When Ag₂CdSnS₃Se [Cm] is calculated with PBEsol, the Voigt–Reuss–Hill shear modulus is 15.02 GPa, the Hill-averaged Young's modulus is 41.54 GPa and the Poisson's ratio (Hill) is 0.383.
When Ru₂PtNiAl₄ [R3̄m] is calculated with PET-OMat-S (machine-learned potential), the Voigt–Reuss–Hill shear modulus is 87.22 GPa, the Hill-averaged Young's modulus is 226.4 GPa, the C11 is 318.5 GPa, the C12 is 126.5 GPa, the C13 is 113.8 GPa and the C33 is 332.7 GPa.
We ran PET-MAD-S 1.6 (machine-learned potential) on Sc5Cu4Al [P4/mmm] and found that its Voigt–Reuss–Hill shear modulus is 44.28 GPa, its Hill-averaged Young's modulus is 112.5 GPa, its C11 is 132.8 GPa, its C12 is 54.02 GPa, its C13 is 59.34 GPa and its C33 is 124.2 GPa.
We ran MACE-MPA-0 (machine-learned potential) on MnFe₃Co₄Ni₈ [Pmm2] and found that its Voigt–Reuss–Hill shear modulus is 93.80 GPa, its Hill-averaged Young's modulus is 241.0 GPa and its Poisson's ratio (Hill) is 0.285.
When Sc₃Pd₂Cu [P3̄m1] is calculated with MACE-MPA-0 (machine-learned potential), the Voigt–Reuss–Hill shear modulus is 36.37 GPa, the Hill-averaged Young's modulus is 96.10 GPa, the C11 is 140.4 GPa, the C12 is 65.75 GPa, the C13 is 62.44 GPa and the C33 is 143.2 GPa.
We ran LDA on ZnCuS₂ [P4̄m2] and found that its Voigt–Reuss–Hill shear modulus is 23.32 GPa, its Hill-averaged Young's modulus is 64.49 GPa, its Poisson's ratio (Hill) is 0.383, its longitudinal wave velocity of the polycrystalline aggregate is 5.216 km s⁻¹, its aggregate shear-wave velocity VS is 2.274 km s⁻¹ and its Debye temperature ΘD from the average sound velocity is 293.0 K.
When ordered Ba₀.₅Sr₀.₅SnZnSb₂ [Cm] is calculated with MACE-MPA-0 (machine-learned potential), the Voigt–Reuss–Hill shear modulus is 16.61 GPa, the Hill-averaged Young's modulus is 42.91 GPa, the max. Γ phonon freq. (computed cell) is 136.8 1/cm, the BaSnZnSb₂–SrSnZnSb₂ mixing energy (Cmc21 endmembers as reference) is 3.895 meV per atom, the Poisson's ratio (Hill) is 0.292 and the longitudinal wave velocity of the polycrystalline aggregate is 3.115 km s⁻¹.
When K₂CdGeSe₂S₂ [C2] is calculated with PET-OMat-S (machine-learned potential), the Voigt–Reuss–Hill shear modulus is 10.52 GPa, the Hill-averaged Young's modulus is 27.09 GPa, the max. Γ phonon freq. (computed cell) is 345.9 1/cm, the K₂CdGeSe₄–K₂CdGeS₄ mixing energy (I4̄2m endmembers as reference) is 4.039 meV per atom, the Poisson's ratio (Hill) is 0.287 and the longitudinal wave velocity of the polycrystalline aggregate is 3.106 km s⁻¹.